Calculated properties

At the HSE06 level, Ag2HgPbS2Te2 (space group C2, monoclinic) (uniaxial strain ε = -1% along [010]) (remark: doubtful) shows a calculated band gap of 0.24 eV. According to revTPSS, C3Ge3HfTa5 (space group P3m1, trigonal) has a calculated band gap of 0.00 eV.